Simulation summary

crystal	system	method	remark	result
bond-cleaving attack of HF, accompanied by H3PO4, on the Si–N bond of the Si3N4 cluster model Si(NH2)(OH)2-NH2 in water	extra explicit H2O: 3, etchant: 1 mol/L, preassociated, mechanism: associative	PBE0-D3(BJ)/SMD//B3LYP-D4	this method missed its lab check	G(reactant complex) − G(separated reactants) at 25 °C -19.1 kJ/mol; G(TS1) − G(separated reactants) for Si–O formation at 25 °C -3.1 kJ/mol; relative Gibbs energy of intermediate 1 (adduct, 25 °C, separated reactants = 0) -80.2 kJ/mol; Gibbs free energy change from the free reactants to the second transition state (formation of the Si–F bond and 2 hydrogen transfers) at 25 °C -30.9 kJ/mol; ΔG(separated reactants → adduct Int2) at 25 °C -98.6 kJ/mol; free energy of the third transition state (Si-O bond breaking) with respect to the isolated reactants at 25 °C -41.4 kJ/mol
aqueous-phase water attack that cleaves the Si-C bond of a low-k carbon-doped oxide model (the Si(OH)3-CH3 cluster)	in neat water with 4 additional explicit waters, direct route without adduct formation	LC-ωPBE-D3(BJ)/SMD//B3LYP-D4	this method missed its lab check	G(reactant complex) − G(separated reactants) at 25 °C 17.1 kJ/mol; Gibbs energy of the transition state relative to the separated reactants (Si-O forms, Si-C breaks and 2 H transfers, 25 °C) 212.0 kJ/mol; product-complex free energy at 25 °C, referenced to the free reactants -64.6 kJ/mol
Si-Si bond cleavage in SiF3-SiH2SiH3 (a cluster model of silicon) by HF in aqueous solution	1 M etchant, 3 more waters treated explicitly, associative channel	ωB97M-V/C-PCM//B3LYP-D4	this method missed its lab check	G(reactant complex) − G(separated reactants) at 25 °C 28.3 kJ/mol; ΔG‡(TS1) relative to separated reactants (Si–F formation + 2 H transfers, 25 °C) 33.4 kJ/mol; Gibbs free energy of the intermediate (adduct) relative to the separated reactants at 25 °C 19.7 kJ/mol; TS2 free energy referenced to the infinitely separated reactants (Si–Si bond rupture and H transfer, 25 °C) 104.2 kJ/mol; product-complex free energy at 25 °C, referenced to the free reactants -95.4 kJ/mol
aqueous cleavage of the Si-N bond of Si(OSi(OH)3)(OH)2-NHSiH3 (a cluster model of nitride with silica on it) by OH⁻ with N(CH3)4⁺	extra explicit H2O: 3, etchant: 1 mol/L, preassociated, mechanism: associative	r2SCAN-D4/SMD//B3LYP-D4	this method missed its lab check	G(reactant complex) − G(separated reactants) at 25 °C -41.5 kJ/mol; G_rel of the Si–O bond-forming, H-transfer transition state TS1 (25 °C, zero at separated reactants) 7.1 kJ/mol; relative Gibbs energy of intermediate 1 (adduct, 25 °C, separated reactants = 0) -7.5 kJ/mol; Gibbs free energy of the second transition state (H transfer) relative to the separated reactants at 25 °C 6.7 kJ/mol; ΔG(separated reactants → adduct Int2) at 25 °C -8.1 kJ/mol; product-complex free energy at 25 °C, referenced to the free reactants -67.7 kJ/mol
aqueous-phase scission of the zinc–selenium bond in Zn(OH)(H2O)2-SeH (a molecular model for ZnSe) by HBr	via initial addition of the incoming ligand to the metal, 1 M etchant as a preformed complex, 3 added explicit waters	ωB97M-V/SMD//B3LYP-D4	this method missed its lab check; includes the metal's uptake of water; the metal may hold too few waters	G(reactant complex) − G(separated reactants) at 25 °C -58.6 kJ/mol; G(TS1) − G(separated reactants) for Zn–Br formation at 25 °C -48.6 kJ/mol; ΔG(separated reactants → intermediate) at 25 °C, with the bond still intact and a new ligand other than water on the metal -77.8 kJ/mol; Gibbs free energy change ΔG on going from the separated reactants to the second TS (Zn–Se scission) at 25 °C -29.5 kJ/mol; product-complex free energy at 25 °C, referenced to the free reactants -39.3 kJ/mol
aqueous reaction of water with the Ta2O5 model cluster TaO(OH)2-OTaO(OH)2 that breaks the Ta–O bond	1 extra explicit H2O, pure water with no added etchant, hydrolytic mechanism	ωB97M-V/SMD//B3LYP-D4	this method missed its lab check; includes the metal's uptake of water; the metal may hold too few waters; forms with a further bridge, which can be much lower, were left out	G(reactant complex) − G(separated reactants) at 25 °C -40.3 kJ/mol; product-complex free energy at 25 °C, referenced to the free reactants 17.8 kJ/mol
the aqueous oxidation of the Si-Ge bond of Si(GeH3)2(OH)-GeH3 (a cluster model of SiGe) by H2SO5	3 further explicit waters, etchant at 1 mol/L, its parts already together, multistep oxidation	LC-ωPBE-D3(BJ)/SMD//B3LYP-D4	this method missed its lab check	G(reactant complex) − G(separated reactants) at 25 °C 14.6 kJ/mol; Gibbs free energy of the intermediate (adduct) relative to the separated reactants at 25 °C 76.7 kJ/mol; ΔG_rel(TS2) vs. separated reactants, Ge-O making, Si-Ge and O-O breaking, 2 H transfers, 25 °C 93.6 kJ/mol; product-complex free energy at 25 °C, referenced to the free reactants -441.9 kJ/mol
H3O⁺-mediated Ge–Si bond hydrolysis in Ge(SiH3)3–SiH3 (SiGe cluster model) in aqueous solution	1 M etchant, +3 explicit H2O, dissociative route	ωB97M-V/C-PCM//B3LYP-D4	this method missed its lab check	G(reactant complex) − G(separated reactants) at 25 °C 46.0 kJ/mol; Gibbs energy of the first transition state relative to the separated reactants (Ge-Si breaks and 2 H transfers, 25 °C) 208.1 kJ/mol; relative Gibbs free energy of the intermediate at 25 °C (bond broken and not replaced, separated reactants = 0) 155.0 kJ/mol; free energy of the second transition state (formation of the Ge–O bond) relative to the isolated reactants at 25 °C 177.7 kJ/mol; product-complex free energy at 25 °C, referenced to the free reactants 57.7 kJ/mol
aqueous-phase scission of the tin–oxygen bond in Sn(OH)3-OSn(OH)3 (a molecular model for SnO2) by H3PO4	explicit solvation +1 H₂O, etchant 1 mol·L⁻¹, initial binding of the incoming group at the metal	ωB97M-V/SMD//B3LYP-D4	this method missed its lab check; includes the metal's uptake of water; the metal may hold too few waters; forms with a further bridge, which can be much lower, were left out	G(reactant complex) − G(separated reactants) at 25 °C -23.5 kJ/mol; ΔG of the first intermediate (bond unbroken, new non-aqua ligand on the metal) vs. separated reactants at 25 °C -76.0 kJ/mol; Gibbs free energy of the second transition state (H transfer) relative to the separated reactants at 25 °C -55.2 kJ/mol; Gibbs free energy change at 25 °C from the separated reactants to the second intermediate, with the bond intact and a new non-water ligand on the metal center -68.6 kJ/mol; product-complex free energy at 25 °C, referenced to the free reactants -28.7 kJ/mol
breaking of the silicon-silicon bond in Si(SiH3)F2-SiH3 (a molecular model of silicon) by the OH⁻ ion in water	1 M etchant, 6 more waters treated explicitly, associative channel	ωB97M-V/SMD//B3LYP-D4	this method missed its lab check	G(reactant complex) − G(separated reactants) at 25 °C 17.5 kJ/mol; relative Gibbs energy of intermediate 1 (adduct, 25 °C, separated reactants = 0) -57.8 kJ/mol; second-intermediate free energy referenced to the free reactants (bond broken, entering group bonded to the centre, 25 °C) -19.7 kJ/mol; G_rel of the 3rd TS (2 H transfers, T = 25 °C, separated reactants as reference) -17.3 kJ/mol; product-complex free energy at 25 °C, referenced to the free reactants -171.9 kJ/mol
aqueous Zr-O scission with OH⁻ as the etching species (Zr(OH)3-OZr(OH)3 cluster for ZrO2)	microsolvated by 4 additional H2O, c(etchant) = 1 mol/L, bond hydrolysis	LC-ωPBE-D3(BJ)/SMD//B3LYP-D4	this method missed its lab check; includes the metal's uptake of water; the metal may hold too few waters; forms with a further bridge, which can be much lower, were left out	G(reactant complex) − G(separated reactants) at 25 °C -117.1 kJ/mol; free energy barrier to Zr–O bond breaking measured from the isolated reactants at 25 °C -72.0 kJ/mol; product-complex free energy at 25 °C, referenced to the free reactants -101.7 kJ/mol
aqueous cleavage of the Si-O bond of Si(OH)-O at a corner of the cube Si8O12, whose other corners bear H (a cluster model of SiO2) by HF	1 M etchant, 3 more waters treated explicitly, associative channel	ωB97M-V/C-PCM//B3LYP-D4	this method missed its lab check	G(reactant complex) − G(separated reactants) at 25 °C 27.6 kJ/mol; G_rel of the Si–F bond-forming, H-transfer transition state TS1 (25 °C, zero at separated reactants) 76.7 kJ/mol; Gibbs free energy of the intermediate (adduct) relative to the separated reactants at 25 °C 68.0 kJ/mol; free energy of the second transition state (Si–O bond breaking and 2 hydrogen transfers) with respect to the isolated reactants at 25 °C 67.7 kJ/mol; product-complex free energy at 25 °C, referenced to the free reactants 10.3 kJ/mol
Ga–As bond oxidation in Ga(OH)2(H2O)-AsH2 (GaAs cluster model) by aqueous H2O2	6 more waters included explicitly, 1 mol dm⁻³ etchant, oxidation proceeds stepwise	PBE0-D3(BJ)/SMD//B3LYP-D4	this method missed its lab check; includes the metal's uptake of water; the metal may hold too few waters	G(reactant complex) − G(separated reactants) at 25 °C -18.7 kJ/mol; Gibbs energy of the first transition state relative to the separated reactants (Ga-O forms, Ga-O breaks and 2 H transfers, 25 °C) 32.1 kJ/mol; ΔG(separated reactants → intermediate) at 25 °C, with the bond still intact and a new ligand other than water on the metal -12.6 kJ/mol; TS2 free energy at 25 °C referenced to infinitely separated reactants (As-O bond making, Ga-As and O-O bond breaking, H transfer) 80.4 kJ/mol; product-complex free energy at 25 °C, referenced to the free reactants -313.8 kJ/mol
Ti-N bond-breaking reaction in wet etching of an oxidized titanium nitride surface (modeled as the cluster Ti(OH)3-NH2) by aqueous HF	3 additional explicit water molecules, 1 M etchant, pathway in which the metal first binds the incoming group	ωB97M-V/SMD//B3LYP-D4	this method missed its lab check; includes the metal's uptake of water; the metal may hold too few waters	G(reactant complex) − G(separated reactants) at 25 °C -24.7 kJ/mol; G(TS1) − G(separated reactants) for Ti–F formation at 25 °C -1.4 kJ/mol; ΔG(separated reactants → intermediate) at 25 °C, with the bond still intact and a new ligand other than water on the metal -50.9 kJ/mol; Gibbs free energy change ΔG on going from the separated reactants to the second TS (Ti–N scission) at 25 °C -18.0 kJ/mol
H3O⁺-mediated Ga–O bond hydrolysis in GaCl2(H2O)–OGa(OH)2(H2O) (Ga2O3 cluster model) in aqueous solution	microsolvated by 3 additional H2O, c(etchant) = 1 mol/L, bond hydrolysis	PBE0-D3(BJ)/SMD//B3LYP-D4	this method missed its lab check; includes the metal's uptake of water; the metal may hold too few waters; forms with a further bridge, which can be much lower, were left out	G(reactant complex) − G(separated reactants) at 25 °C -5.9 kJ/mol; free energy barrier to Ga–O bond breaking measured from the isolated reactants at 25 °C 21.4 kJ/mol; product-complex free energy at 25 °C, referenced to the free reactants 4.4 kJ/mol
aqueous Ge-O scission with OH⁻ as the etching species (Ge(OH)-OGeOH cluster for GeO)	1 M etchant, 3 more waters treated explicitly, associative channel	ωB97M-V/C-PCM//B3LYP-D4	this method missed its lab check	G(reactant complex) − G(separated reactants) at 25 °C 11.4 kJ/mol; G_rel of the Ge–O bond-forming, H-transfer transition state TS1 (25 °C, zero at separated reactants) 9.4 kJ/mol; relative Gibbs energy of intermediate 1 (adduct, 25 °C, separated reactants = 0) -60.4 kJ/mol; G(TS2, 2 H transfers) − G(separated reactants) at 25 °C -2.1 kJ/mol; ΔG(separated reactants → adduct Int2) at 25 °C -12.9 kJ/mol; free energy of the third transition state (Ge-O bond breaking) with respect to the isolated reactants at 25 °C 16.0 kJ/mol